First-principles data

* low-density amorphous InGaZnO4 (5.24 g/cm³), hydroxyl's O at interstitial H (charge +1): LAK with a full core hole on r2SCAN geometries (remark: such values missed their lab check; a learned potential made the glass; some sites aren't minima in HSE06; some sites include a lasting rearrangement of the glass) O K-edge XAS center-of-mass shift vs. the same atom with no defect (avg. of 16 sites) 0.80 eV, O K-edge XAS center-of-mass shift relative to the same atom with no defect (bottom of the range over 16 sites) 0.48 eV, O K-edge XANES centroid shift vs. the same atom without the defect (max of 16 sites) 1.10 eV, O K-edge NEXAFS centroid shift scatter (1σ, N = 16 sites) 0.20 eV, shift of the intensity-weighted mean energy of the oxygen K-edge absorption from the same atom's defect-free value, averaged across the 3 sites where the absorber is bound to 1 Ga and 1 Zn 0.79 eV, shift of the intensity-weighted mean energy of the oxygen K-edge absorption from the same atom's defect-free value, averaged across the 3 sites where the absorber is bound to 2 In and 1 Zn 0.74 eV